Simulation summary

CaCd$_{2}$P$_{2}$ (P-3m1, no. 164) was studied in GGA-PBEsol, where its lowest optical phonon frequency at Γ (imaginary shown as negative) equals 76.16 cm^-1, its average lattice thermal conductivity at room temperature equals 3.500 W/(m·K), its basal-plane (⊥ c) lattice thermal conductivity at room temperature equals 3.744 W/(m·K), its lattice thermal conductivity in the c direction at room temperature equals 3.012 W/(m·K) and its κ$_{l}$,avg (300 K, no isotope scattering) equals 3.549 W/(m·K). Within GGA-PBEsol, body-centered cubic rubidium (at 8 GPa) is found to have an a-axis lattice constant of 4.333 Å, a mass density of 3.489 g cm⁻³, an average nearest-neighbor distance ⟨d$_{NN}$⟩ of 3.752 Å, a minimum first-shell coordination distance d$_{min}$ of Rb of 3.752 Å, a longest Rb bond length in the first coordination shell of 3.752 Å and a dilatation ΔV/V of -52.92 %. Experimentally, Rb (bcc, Im-3m) at ambient pressure has a = 5.62 Å and a density of 1.534 g/cm³. Ru$_{2}$PtNi (P-6m2, no. 187) was studied in DFT-LDA (remark: doubtful: the average over energy may be far from the value at the Fermi level itself, and can even change the other way), where its density of states within about 0.2 eV of the Fermi energy equals 1.197 states/eV per atom. Al$_{3}$P$_{2}$N (Cmc2$_{1}$, no. 36) was studied in r2SCAN meta-GGA (remark: doubtful), where its m$_{e}$* equals 0.36 mₑ. Ga$_{4}$NAs$_{3}$ (P-43m, no. 215) was studied in PET-OMAD-S (machine-learned potential), where its VRH shear modulus G equals 45.51 GPa, its Hill Young's modulus E$_{H}$ equals 115.2 GPa, its elastic stiffness constant C$_{11}$ equals 124.5 GPa, its elastic stiffness constant C$_{12}$ equals 60.70 GPa, its elastic stiffness constant C$_{44}$ equals 57.76 GPa and its polycrystalline Poisson's ratio ν (Hill average) equals 0.266. cubic zinc selenide (+2.25% biaxial strain in the (001) plane, other dimensions held) was studied in GGA-PBEsol, where its m$_{e}$* equals 0.08 mₑ. In the lab, unstrained ZnSe (cubic, F-43m) shows an electron mass of 0.17 m_e. Within GW (G0W0 from PBE), zinc-blende lithium iodide is found to have a computed energy gap of 6.38 eV. In the lab, LiI (Fm-3m) shows a band gap of 6.0 eV. β-tin (I4$_{1}$/amd, no. 141) (+0.8% biaxial strain in the (001) plane) was studied in PET-OMAD-S (machine-learned potential), where its strain-induced change in total energy equals 1.096 meV atom⁻¹ and its avg. in-plane stress (+ = tension) equals 0.805 GPa.